Calculated properties

TiO2 (space group Pnma); DFT-r2SCAN (remark: doubtful: it includes the strain energy of another functional's geometry); formation energy per atom: -3.23 eV atom⁻¹ [observed: TiO2 (phase not stated): formation enthalpy -938.7 kJ/mol (298 K)]
indium gallium oxide (InGaO3) (space group R32); DFT-r2SCAN; formation energy per atom: -1.91 eV atom⁻¹
tin titanium selenide (SnTiSe4) (space group P-3m1); DFT-r2SCAN (remark: doubtful: it includes the strain energy of another functional's geometry); formation energy per atom: -0.83 eV atom⁻¹
MgSnZn2O4 (space group P-42m); TPSS (remark: doubtful: it includes the strain energy of another functional's geometry); formation energy per atom: -1.57 eV atom⁻¹
indium gallium selenide (InGaSe3) (space group R-3); DFT-PBE; formation energy per atom: -0.42 eV atom⁻¹
MgGeC2N4 (space group C2/m); PET-OMAD-S (machine-learned potential); formation energy per atom: -0.21 eV atom⁻¹
sodium lanthanum neodymium oxide (Na2LaNdO4) (space group I-4m2); DFT-PBEsol; formation energy per atom: -2.73 eV atom⁻¹
Nb3TiC3Si (space group P3m1); DFT (LDA) (remark: doubtful: it includes the strain energy of another functional's geometry); formation energy per atom: -0.73 eV atom⁻¹
Pb2ZrSnO6 (space group P4/mmm); DFT-PBEsol (remark: doubtful: it includes the strain energy of another functional's geometry); formation energy per atom: -1.96 eV atom⁻¹
BiAsN2F2 (space group C2/c); PET-MAD-S 1.6+D3(BJ) (machine-learned potential); formation energy per atom: -0.73 eV atom⁻¹
BaCaCu4O4 (space group I-4m2); MACE-MPA-0+D3(BJ) (machine-learned potential); formation energy per atom: -1.43 eV atom⁻¹
intermetallic AgInSn (space group F-43m); DFT-PBE; formation energy per atom: 0.10 eV atom⁻¹
ordered NiSe0.25Te0.75 (space group P-3m1), P-3m1 ordered phase, 50% dissimilar pairs; optB86b-vdW (remark: doubtful: it includes the strain energy of another functional's geometry); formation energy per atom: -0.20 eV atom⁻¹
ordered Ga0.5Al0.5N (space group Cm), Cm ordered phase, 56% dissimilar pairs; PET-OMAD-S+D3(BJ) (machine-learned potential); formation energy per atom: -1.12 eV atom⁻¹
La2Co2O3Se2 (space group I4/mmm), spins ferromagnetic; DFT-PBEsol; formation energy per atom: -1.92 eV atom⁻¹
InSb3S6 (space group R3m); DFT-r2SCAN (remark: doubtful: it includes the strain energy of another functional's geometry); formation energy per atom: -0.36 eV atom⁻¹
Ga2Al2PSb3 (space group P-4m2); DFT-PBE (remark: doubtful: it includes the strain energy of another functional's geometry); formation energy per atom: -0.18 eV atom⁻¹
ordered GeS0.5Se0.5 (space group Pmn21); PET-MAD-S 1.6 (machine-learned potential) (remark: doubtful: it includes the strain energy of another functional's geometry); formation energy per atom: -0.21 eV atom⁻¹
SnSi3Ge4 (space group P3m1); DFT-PBEsol; formation energy per atom: 0.06 eV atom⁻¹
Ge4SSe2Te (space group Cm); rVV10; formation energy per atom: -0.24 eV atom⁻¹
Hg6SeTe5 (space group P3m1); DFT-PBEsol; formation energy per atom: -0.17 eV atom⁻¹
AgB4Ge (space group Pmmm); DFT-PBE; formation energy per atom: 0.55 eV atom⁻¹
nickel palladium silicide (NiPdSi2) (space group Pmc21); DFT-PBE; formation energy per atom: -0.48 eV atom⁻¹
hafnium tungsten oxide (HfWO4) (space group Pc); PW91 (remark: doubtful: it includes the strain energy of another functional's geometry); formation energy per atom: -2.62 eV atom⁻¹
niobium titanium vanadium silicide (Nb2TiVSi4) (space group Pmm2); MACE-MPA-0 (machine-learned potential) (remark: doubtful: it relaxed to a cell whose proportions differ from the given one's by over 8%); formation energy per atom: -0.36 eV atom⁻¹
calcium copper oxide (CaCuO2) (space group P4/mmm); PW91; formation energy per atom: -1.87 eV atom⁻¹
B3P2As (space group P3m1); MACE-MPA-0 (machine-learned potential); formation energy per atom: -0.27 eV atom⁻¹
intermetallic PtAgCuIn (space group Pmmm); vdW-DF-cx; formation energy per atom: -0.15 eV atom⁻¹
InI3, sheet; rSCAN (remark: doubtful: it includes the strain energy of another functional's geometry); formation energy per atom: -0.79 eV atom⁻¹
YC2 (space group I4/mmm); MACE-MPA-0 (machine-learned potential); formation energy per atom: 1.50 eV atom⁻¹ [observed: YC2 (tetragonal, I4/mmm): formation enthalpy -113 kJ/mol (298 K)]
zirconium selenide (ZrSe2) (space group P42/nmc); DFT-r2SCAN; formation energy per atom: -1.29 eV atom⁻¹
Cd3SeTe2 (space group P3m1); DFT (LDA) (remark: doubtful: it includes the strain energy of another functional's geometry); formation energy per atom: -0.38 eV atom⁻¹